LDA run on lanthanum cobalt carbide (LaCoC2) in Amm2, orthorhombic finished: mean density of states in a window of roughly ±0.2 eV centred on EF = 0.395 states/eV per atom, average electron speed at the Fermi level = 1.923 10⁵ m/s
PBEsol run on Fe-Co-Ni compound FeCoNi2 in P-3m1, trigonal, (11-20)-oriented surface, 6.2 Å film finished: mean density of states in a window of roughly ±0.2 eV centred on EF = 1.164 states/eV per atom, spin polarisation in the vicinity of the Fermi level = -71.24 %, largest atomic spin magnetic moment = 2.955 μB
vdW-DF3-opt2 run on barium arsenide (Ba2As) in Fm-3m, cubic, (110)-oriented surface, 16.4 Å film finished: mean density of states in a window of roughly ±0.2 eV centred on EF = 0.877 states/eV per atom
vdW-DF2 run on Hf-Nb-Rh compound Hf5NbRh4 in P4/mmm, tetragonal, (110)-oriented surface, 4.7 Å film finished: mean density of states in a window of roughly ±0.2 eV centred on EF = 0.893 states/eV per atom
PBEsol run on Zr3N2 in R3m finished: mean density of states in a window of roughly ±0.2 eV centred on EF = 0.720 states/eV per atom
r2SCAN+SOC run on Pd-Au-In compound PdAuIn2 in P4/mmm, tetragonal, (110)-oriented surface, 9.4 Å film finished: mean density of states in a window of roughly ±0.2 eV centred on EF = 0.368 states/eV per atom
r2SCAN+SOC run on La2Rh2Ga in Cmce, (110) surface, 10.1 Å film finished: mean density of states in a window of roughly ±0.2 eV centred on EF = 0.855 states/eV per atom
r2SCAN run on ZrHf4C2N3 in I4mm, tetragonal finished: mean density of states in a window of roughly ±0.2 eV centred on EF = 0.235 states/eV per atom
r2SCAN run on V-Cr-Mn compound V3CrMn in Cmcm, orthorhombic, (001)-oriented surface, 8.1 Å film finished: mean density of states in a window of roughly ±0.2 eV centred on EF = 0.834 states/eV per atom
HSE06 run on Ti4Pd in I4/mmm, (001) surface, 8.5 Å film finished: mean density of states in a window of roughly ±0.2 eV centred on EF = 0.741 states/eV per atom
vdW-DF3-opt1 run on Ta-Mo-Cr compound Ta4MoCr in P4/mmm, tetragonal finished: mean density of states in a window of roughly ±0.2 eV centred on EF = 1.033 states/eV per atom
PBEsol run on gadolinium phosphide (GdP), (001) thin film, about 8 Å thick, with Zr for the outermost Gd finished: mean density of states in a window of roughly ±0.2 eV centred on EF = 0.424 states/eV per atom, spin polarisation in the vicinity of the Fermi level = -7.35 %, largest atomic spin magnetic moment = 6.779 μB
r2SCAN+SOC run on Sc4Te4Se in C2/m, (110) surface, 11.3 Å film finished: mean density of states in a window of roughly ±0.2 eV centred on EF = 0.546 states/eV per atom
rev-vdW-DF2 run on Sc-Pd-Sn compound Sc2Pd2Sn in P4/mbm, tetragonal, (100)-oriented surface, 3.7 Å film finished: mean density of states in a window of roughly ±0.2 eV centred on EF = 0.482 states/eV per atom
PBEsol run on strontium nickel silicide (SrNiSi) in P213, cubic, (110)-oriented surface, 8.8 Å film finished: mean density of states in a window of roughly ±0.2 eV centred on EF = 0.478 states/eV per atom
r2SCAN run on Mg-Pd-Sn compound Mg5Pd6Sn in P2/m, monoclinic, (001)-oriented surface, 19.9 Å film finished: mean density of states in a window of roughly ±0.2 eV centred on EF = 0.397 states/eV per atom